DFT results

Calculations on the (101) surface of Mg10Ni3O16 [Pmmn] (no spin) with DFT-r2SCAN yield a γ_surf of 2.06 J/m².

Calculations on the (100) surface of Ba4Mn3Th(PO4)8 [C2/m] with r2SCAN+U (remark: may be polar) yield a γ_surf of 0.63 J/m².

Calculations on cristobalite-type boron arsenate with DFT-HSE06 yield a calculated energy band gap of 6.88 eV.

With a learned potential, on slabs that it relaxed and DFT didn't, we obtain for Ta4AsSe [Pmma] an area-weighted surface energy of the Wulff shape (MLIP-relaxed slabs, no DFT relaxation) of 0.81 J/m², an area fraction of the dominant facet family in the Wulff shape (MLIP-relaxed slabs, no DFT relaxation) of 70 %, an equilibrium morphology flatness from MLFF-optimised slabs without DFT re-optimisation of 4.94, an elongation of the Wulff polyhedron based on surface slabs relaxed by a machine-learned force field instead of DFT of 1.01 and a Wulff particle sphericity Ψ (surface slabs relaxed by a machine-learning force field, not DFT) of 0.63.

With r2SCAN+U+rVV10, we obtain for Cu5Bi6O12 [P-1] (remark: the magnetic order is undecided) a net spin moment of 0.04 μ_B/atom.

Calculations on CaTe2O2F10 [P-1] with r2SCAN+rVV10 yield a shear modulus of 9 GPa and a Young's modulus of 22 GPa.

With r2SCAN+rVV10, we obtain for the NdLiSe2 (10-17) surface [R-3m] a γ_surf of 0.53 J/m².

Calculations on Pb6PdY2 [Fm-3m] with DFT-r2SCAN yield a calculated energy band gap of 0.00 eV.

Calculations on Eu4MgC3P2 [Pnma] with DFT-r2SCAN yield a largest local moment of 6.71 Bohr magnetons, a magnetic polarization J of 1.66 T, an absolute spin polarisation at the Fermi level of 100 % and an energy change from FM to the most stable non-FM ordering of 14 meV per magnetic atom.

With DFT-r2SCAN, we obtain for the ScCoO3 perovskite (112) surface (NM calculation) a γ_surf of 1.82 J/m².

With DFT-r2SCAN, we obtain for the TcNb7Cu2O20F (20-1) surface [Cm] (remark: perhaps lowered by a distortion) a γ_surf of 0.95 J/m².

Calculations on the (111) surface of antiperovskite La3InN [Pm-3m] with DFT-PBEsol yield a vacuum work function of 3.17 eV.

Calculations on wurtzite MgS [P63mc] with r2SCAN+rVV10 yield a shear modulus of 20 GPa and a Young's modulus of 55 GPa.

Calculations on Zr26N27 [Fm-3m] with DFT (LDA) yield a volume per atom of 11.7 Å^3/atom.

Calculations on Hf6BaN8 [P-31m] with DFT-r2SCAN yield a formation enthalpy of -1.70 eV atom⁻¹.

With r2SCAN+U ΔSCF, we obtain for Ca3Al2Si3O12 [Ia-3d] a Stokes shift energy of trivalent cerium of 0.25 eV.

Calculations on Al2BaC2 [Amm2] with DFT-HSE06 yield a calculated energy band gap of 1.27 eV.

Calculations on BiSiAsO5 [P-1] with DFT-r2SCAN yield a formation enthalpy of -1.91 eV atom⁻¹.

Calculations on the Sn7Pt4Li (221) surface [P-43m] with DFT-r2SCAN yield a γ_surf of 0.74 J/m².

With r2SCAN+U ΔSCF, scaled to measurement, we obtain for Ca4BaSi2N6 [C2/c] a predicted lowest Ce³⁺ 4f → 5d excitation energy of 1.79 eV.

Calculations on CuSrBaSF3 [P4/nmm] with DFT-r2SCAN yield a K0 of 70 GPa.

Calculations on a neutral vacant O site in TaRbTeO6 [P2/c] (O-rich limit) with DFT-HSE06 yield a ΔEf of 2.17 eV.

Calculations on AlMgLuCaLi2N4 [P21/c] with PBE0 yield a volume per atom of 11.3 Å^3/atom.

With r2SCAN+U ΔSCF, scaled to measurement, we obtain for GaLuBaO4 [Pnma] a predicted lowest Ce³⁺ 4f → 5d excitation energy of 2.68 eV.